{"compound": "Nb2SSe3", "space_group": "P-6m2", "system": "neutral S vacancy, 36-atom cell, from the pure elements", "method": "rVV10", "defect formation energy [eV]": 2.24}
{"compound": "CeIrSb", "space_group": "Pnma, no. 62", "system": "neutral cerium-site vacancy, relative to the pure elements, supercell of 24 atoms", "method": "DFT-PBEsol", "defect formation energy [eV]": 3.74}
{"compound": "SrHgSn", "space_group": "Cmc2_1, no. 36", "system": "neutral strontium-site vacancy, relative to the pure elements, supercell of 24 atoms", "method": "DFT-r2SCAN", "defect formation energy [eV]": 2.70}
{"compound": "Sc3PtGa2Al3", "space_group": "P-62m, no. 189", "system": "neutral native aluminum interstitial, relative to the pure elements, supercell of 27 atoms", "method": "PET-OMAD-S (machine-learned potential)", "defect formation energy [eV]": 3.42}
{"compound": "TiWMo2Si8", "space_group": "P4/mmm, no. 123", "system": "neutral titanium-site vacancy, relative to the pure elements, supercell of 48 atoms", "method": "DFT-HSE06", "remark": "doubtful: it includes the strain energy of another functional's geometry", "defect formation energy [eV]": 4.31}
{"compound": "MgCdZn2O4", "space_group": "R3m", "system": "neutral O vacancy (next to 1 Cd and 3 Mg), 32-atom cell, from the pure elements", "method": "PBEsol+D3(BJ)", "remark": "doubtful: it includes the strain energy of another functional's geometry", "defect formation energy [eV]": 5.10}
{"compound": "CaCu2P2", "space_group": "P4/nmm, no. 129", "system": "neutral copper-site vacancy (4-fold site), relative to the pure elements, supercell of 30 atoms", "method": "DFT-PBEsol", "defect formation energy [eV]": 1.03}
{"compound": "YNiZnSi2", "space_group": "I-4m2, no. 119", "system": "neutral nickel-site vacancy, relative to the pure elements, supercell of 25 atoms", "method": "DFT (LDA)", "remark": "doubtful: it includes the strain energy of another functional's geometry", "defect formation energy [eV]": 2.12}
{"compound": "NbCoAl", "space_group": "Amm2, no. 38", "system": "neutral cobalt-site vacancy (site 1 of 3), relative to the pure elements, supercell of 36 atoms", "method": "DFT-HSE06", "remark": "doubtful: it includes the strain energy of another functional's geometry", "defect formation energy [eV]": 1.80}
{"compound": "Sr3Ga3N5", "space_group": "P-1, no. 2", "system": "neutral nitrogen-site vacancy (site 2 of 5), relative to the pure elements, supercell of 44 atoms", "method": "DFT-HSE06", "defect formation energy [eV]": 2.44}
{"compound": "Cs3RbBr4", "space_group": "I4/mmm, no. 139", "system": "neutral oxygen in an interstitial position, relative to the pure elements, supercell of 32 atoms", "method": "SevenNet-0+D3(BJ) (machine-learned potential)", "defect formation energy [eV]": 0.74}
{"compound": "Sn2Ge3SiN8", "space_group": "R3m, no. 160", "system": "neutral tin-site vacancy (6-fold site), relative to the pure elements, supercell of 28 atoms", "method": "AM05", "remark": "doubtful: it includes the strain energy of another functional's geometry", "defect formation energy [eV]": 6.92}
{"compound": "Sn4S6SeTe", "space_group": "Cm, no. 8", "system": "neutral sulfur-site vacancy (site 4 of 4), relative to the pure elements, supercell of 24 atoms", "method": "MS-B86bl", "remark": "doubtful: it includes the strain energy of another functional's geometry", "defect formation energy [eV]": 1.20}
{"compound": "La5Pt2Sn", "space_group": "Fmmm, no. 69", "system": "neutral antisite lanthanum on the platinum sublattice (site 1 of 2), relative to the pure elements, supercell of 32 atoms", "method": "r2SCAN+SOC", "remark": "doubtful: it includes the strain energy of another functional's geometry", "defect formation energy [eV]": 3.57}
{"compound": "GaAl3As4", "space_group": "R3m, no. 160", "system": "neutral antisite gallium on the aluminum sublattice (site 1 of 3), -2% equibiaxial strain in (0001) ∥ cubic {111}, supercell size: 32 atoms, pure elemental reservoirs", "method": "PET-OMat-S (machine-learned potential)", "defect formation energy [eV]": 0.31}
{"compound": "CaCuF6", "space_group": "R-3, no. 148", "system": "neutral hydrogen in an interstitial position, relative to the pure elements, supercell of 32 atoms", "method": "PET-OMat-S (machine-learned potential)", "defect formation energy [eV]": -2.43}
{"compound": "HfAuAg", "space_group": "I4mm", "system": "neutral Ag vacancy, 27-atom cell, from the pure elements", "method": "DFT-r2SCAN", "defect formation energy [eV]": 0.87}
{"compound": "MgCd5STe5", "space_group": "P3m1, no. 156", "system": "neutral antisite sulfur on the tellurium sublattice (site 2 of 5), relative to the pure elements, supercell of 36 atoms", "method": "DFT-r2SCAN", "defect formation energy [eV]": -0.40}
{"compound": "Sc8C3N", "space_group": "R-3m", "system": "neutral Sc vacancy (next to 3 C), 24-atom cell, from the pure elements", "method": "PET-MAD-S 1.6 (machine-learned potential)", "defect formation energy [eV]": 3.86}
{"compound": "NaBaGaF6", "space_group": "P312, no. 149", "system": "neutral copper in an interstitial position, relative to the pure elements, supercell of 27 atoms", "method": "DFT-HSE06", "defect formation energy [eV]": 3.08}
{"compound": "Mg8AuAl2", "space_group": "Immm, no. 71", "system": "neutral gold-site vacancy, relative to the pure elements, supercell of 44 atoms", "method": "r2SCAN-L", "remark": "doubtful: it includes the strain energy of another functional's geometry", "defect formation energy [eV]": 2.00}
{"compound": "Ta3NbCo12", "space_group": "P-6m2", "system": "neutral Co-on-Ta antisite (site 2 of 2), 48-atom cell, from the pure elements", "method": "DFT-r2SCAN", "remark": "doubtful: it includes the strain energy of another functional's geometry", "defect formation energy [eV]": -0.01}
{"compound": "Na2ScCrSe4", "space_group": "P2/m", "system": "neutral Na vacancy (site 1 of 2), 32-atom cell, from the pure elements", "method": "r2SCAN+rVV10", "remark": "doubtful: it includes the strain energy of another functional's geometry", "defect formation energy [eV]": 2.77}
{"compound": "W2VReS8", "space_group": "Pmm2, no. 25", "system": "neutral antisite vanadium on the tungsten sublattice (site 1 of 2), relative to the pure elements, supercell of 24 atoms", "method": "rVV10", "defect formation energy [eV]": -0.21}